{"compound": "La2Y3ScO9", "space_group": "P3m1", "method": "DFT-PBEsol", "remark": "doubtful", "directionally averaged hole effective mass (harmonic mean) [m_e]": 2.543}
{"compound": "InSeCl", "space_group": "P3m1", "method": "rev-vdW-DF2", "remark": "doubtful", "directionally averaged hole effective mass (harmonic mean) [m_e]": 0.488}
{"compound": "PbTaNO2", "space_group": "P4mm", "system": "using the CaTaNO2 cell parameters", "method": "DFT-PBEsol", "directionally averaged hole effective mass (harmonic mean) [m_e]": 0.293}
{"compound": "SnC2O4", "space_group": "C2/c", "system": "(001) plane strained biaxially by -1.5%, remaining dimensions unchanged", "method": "rev-vdW-DF2", "remark": "doubtful", "directionally averaged hole effective mass (harmonic mean) [m_e]": 1.377}
{"compound": "BaTiO3", "space_group": "Amm2", "system": "+5.4% shear strain between [001] and [010]", "method": "DFT-HSE06", "remark": "doubtful", "directionally averaged hole effective mass (harmonic mean) [m_e]": 1.198}
{"compound": "Ca2SeF2", "space_group": "P-3m1", "method": "DFT-PBEsol", "remark": "doubtful", "directionally averaged hole effective mass (harmonic mean) [m_e]": 0.846}
{"compound": "C16H11IO", "space_group": "P1", "system": "at p = 2 GPa", "method": "rVV10", "directionally averaged hole effective mass (harmonic mean) [m_e]": 1.739}
{"compound": "Rh4As4Te3Se", "space_group": "R3", "method": "DFT-r2SCAN", "directionally averaged hole effective mass (harmonic mean) [m_e]": 0.300}
{"compound": "corundum-type In2O3", "space_group": "R-3c", "system": "+2.25% shear strain between [0001] and [1-100]", "method": "GLLB-SC", "remark": "doubtful", "directionally averaged hole effective mass (harmonic mean) [m_e]": 1.577}
{"compound": "Mg3BN3", "space_group": "P4/mmm", "method": "OFR2", "remark": "doubtful", "directionally averaged hole effective mass (harmonic mean) [m_e]": 0.773}
{"compound": "brookite TiO2", "space_group": "Pbca", "system": "+0.75% biaxial strain in the (001) plane", "method": "GFN1-xTB (tight binding)", "directionally averaged hole effective mass (harmonic mean) [m_e]": 3.045, "E(ε) − E(0) [meV/atom]": 0.949, "⟨σ∥⟩ (tension positive) [GPa]": 2.032, "measured": "unstrained TiO2 (anatase, I41/amd): hole mass 0.8 m_e (298 K)"}
{"compound": "ZnTe", "space_group": "P6_422", "method": "DFT (LDA)", "remark": "doubtful: the gap is so narrow that the bands may be inverted", "directionally averaged hole effective mass (harmonic mean) [m_e]": 0.051, "measured": "ZnTe (F-43m): hole mass 0.65 m_e (298 K)"}
{"compound": "C4H12Br4FeAs", "space_group": "F-43m", "system": "sheared by +4.5% between the [001] and [110] axes", "method": "HSE06+D3", "remark": "doubtful", "directionally averaged hole effective mass (harmonic mean) [m_e]": 1.264}
{"compound": "Pb4CdS4Te", "space_group": "I4/m", "method": "DFT-r2SCAN", "remark": "doubtful", "directionally averaged hole effective mass (harmonic mean) [m_e]": 0.454}
{"compound": "SbP3Se6", "space_group": "P21/m", "method": "rev-vdW-DF2", "remark": "doubtful: the gap is so narrow that the bands may be inverted", "directionally averaged hole effective mass (harmonic mean) [m_e]": 0.486}
{"compound": "2H-BaNiO3", "system": "-1% isotropic strain within the (0001) plane", "method": "DFT-HSE06", "remark": "doubtful", "directionally averaged hole effective mass (harmonic mean) [m_e]": 3.523}
{"compound": "demicheleite-(Br) (BiSBr)", "space_group": "Pnma", "system": "+2.4% isotropic strain within the (010) plane", "method": "DFT (LDA)", "remark": "doubtful", "directionally averaged hole effective mass (harmonic mean) [m_e]": 1.366}
{"compound": "SbAs3Se6", "space_group": "P2_1/m", "method": "r2SCAN+D3(BJ)", "directionally averaged hole effective mass (harmonic mean) [m_e]": 0.503}
{"compound": "C8H10FNO", "space_group": "P-1", "method": "DFT (LDA)", "remark": "doubtful", "directionally averaged hole effective mass (harmonic mean) [m_e]": 8.486}
{"compound": "SnGeO4", "space_group": "Cmmm", "system": "+1.2% isotropic strain within the (100) plane", "method": "vdW-DF-C09", "directionally averaged hole effective mass (harmonic mean) [m_e]": 1.393}
{"compound": "C6I6", "space_group": "P2_1/c", "system": "(001) plane strained biaxially by -2.25%, remaining dimensions unchanged", "method": "r2SCAN+D3(BJ)", "directionally averaged hole effective mass (harmonic mean) [m_e]": 1.156, "E(ε) − E(0) [meV/atom]": 2.794, "⟨σ∥⟩ (tension positive) [GPa]": -0.873}
{"compound": "C5H4N2O3S2", "space_group": "P-1", "method": "r2SCAN+D3(BJ)", "remark": "doubtful", "directionally averaged hole effective mass (harmonic mean) [m_e]": 1.849}
{"compound": "C4H8N2O2Se", "space_group": "P-1", "method": "r2SCAN+D3(BJ)", "remark": "doubtful: the cell may not be fully relaxed", "directionally averaged hole effective mass (harmonic mean) [m_e]": 3.695}
{"compound": "wolframite-type NiWO4", "system": "uniaxially strained by +4.5% along [010]", "method": "DFT-r2SCAN", "remark": "doubtful", "directionally averaged hole effective mass (harmonic mean) [m_e]": 1.083}
{"compound": "PN9", "space_group": "R-3", "method": "DFT (LDA)", "directionally averaged hole effective mass (harmonic mean) [m_e]": 4.672}
{"compound": "LaLuO3", "space_group": "Pnma", "system": "(100) plane strained biaxially by -3.6%, remaining dimensions unchanged", "method": "DFT-PBEsol", "directionally averaged hole effective mass (harmonic mean) [m_e]": 1.112, "E(ε) − E(0) [meV/atom]": 45.20, "⟨σ∥⟩ (tension positive) [GPa]": -14.43}
{"compound": "SiSn", "space_group": "I-4", "system": "(001) plane strained biaxially by +1.6%, remaining dimensions unchanged", "method": "DFT (LDA)", "directionally averaged hole effective mass (harmonic mean) [m_e]": 0.064}
{"compound": "C4H4N8", "space_group": "P2_1/c", "system": "at p = 6 GPa", "method": "HSE06+D3(BJ)", "remark": "doubtful", "directionally averaged hole effective mass (harmonic mean) [m_e]": 2.119}
{"compound": "C3H9BrSn", "space_group": "P2_1/m", "method": "r2SCAN+D3(BJ)-ATM", "remark": "doubtful", "directionally averaged hole effective mass (harmonic mean) [m_e]": 2.867}
{"compound": "Mg3ZnSTe3", "space_group": "R3m", "method": "DFT-PBEsol", "directionally averaged hole effective mass (harmonic mean) [m_e]": 0.390, "arithmetic mean of the Voigt and Reuss shear moduli [GPa]": 14.88, "modulus of elasticity (Hill average) [GPa]": 40.06, "elastic constant C11 [GPa]": 68.03, "elastic constant C12 [GPa]": 36.27}
{"compound": "Mg2Y2O5", "space_group": "P6_3/mmc", "method": "SCAN", "directionally averaged hole effective mass (harmonic mean) [m_e]": 1.499}
{"compound": "SnS", "space_group": "P21/m", "system": "+1% biaxial strain in the (001) plane", "method": "optB88-vdW", "directionally averaged hole effective mass (harmonic mean) [m_e]": 0.176, "measured": "unstrained SnS (orthorhombic, Pnma): hole mass 0.95 m_e (density-of-states)"}